Computed values

Compound	Symmetry	System	Method	Remark	Result
Ge2SiS6	Ibam	-	r²SCAN	-	density-of-states mass of the electrons 1.73 mₑ; density-of-states mass of the holes 1.95 mₑ; electrons' least distance to the next band, among the states near their edge 0.13 eV; electron mass in the lightest direction 0.46 mₑ; electron mass in the heaviest direction 3.60 mₑ; distance from the electrons' edge to the other spin's 0.00 eV
Tb<sub>3</sub>InC	Pm-3m	-	r²SCAN	-	volume 24 Å³/atom
Mg<sub>4</sub>Mo<sub>2</sub>O<sub>9</sub>	C2/c	(10-1) facet	r²SCAN	-	surface energy 1.1 J/m2
Bi<sub>2</sub>Ga<sub>2</sub>Te<sub>5</sub>	P-3m1	-	rev-vdW-DF2	-	density 7.17 g/cm³; energy above competing phases 90 meV/atom; states at Fermi level 0.39 per eV per atom
IrIn<sub>3</sub>	P4<sub>2</sub>/mnm	-	r2SCAN+rVV10	-	bulk modulus 102 GPa
Sc<sub>2</sub>Ni<sub>2</sub>Sn	P4/mbm	-	r²SCAN	-	formation energy -0.6 eV/atom
thortveitite-type scandium disilicate	-	-	r2SCAN+rVV10, without spin-orbit coupling, over all directions	-	electron effective mass 2.12 m_e
DyGa	Cmcm	-	r2SCAN+rVV10	-	formation energy -0.8 eV/atom
Gd<sub>16</sub>Bi<sub>15</sub>SbO<sub>48</sub>	R3	-	HSE06	-	calculated band gap with spin-orbit coupling 3.63 eV
Ba<sub>3</sub>SrSb<sub>2</sub>O<sub>9</sub>	P-1	-	r²SCAN	-	electronic permittivity by r2SCAN 3.55
BiInSe<sub>3</sub>	R3m	-	r2SCAN+rVV10	-	volume 27 Å³/atom
Fe<sub>6</sub>Ge<sub>2</sub>B	P-62m	-	r²SCAN	-	calculated band gap 0.0 eV
tetragonal HoCo2Ge2(001) surface	I4/mmm	-	r²SCAN	on the Ho side of (001), next to Ge and Ho	barrier to splitting adsorbed H2 in r2SCAN 0.48 eV; barrier to splitting gaseous H2 in r2SCAN 0.32 eV; transition-state energy for splitting H2 in r2SCAN 0.32 eV
Zr<sub>2</sub>AuBe<sub>2</sub>	P4/mbm	(001) facet	r²SCAN	-	surface energy 2.2 J/m2
Fe3Co3Si2	R3m	(01-18) surface	r²SCAN	-	adsorption energy of H by r2SCAN -0.86 eV; adsorption energy of S by r2SCAN -2.58 eV; adsorption energy of H less that of S by r2SCAN 1.72 eV
RaSrTi2O6	P4/mmm	-	HSE06	-	volume 12 Å³/atom